Simulation summary

* monoclinic Al3MgNi (space group P2_1/m): r2SCAN elastic constant C44 72.5 GPa, elastic constant C55 50.4 GPa, elastic constant C66 55.1 GPa, elastic constant C15 -0.8 GPa, elastic constant C25 -9.6 GPa, elastic constant C35 16.1 GPa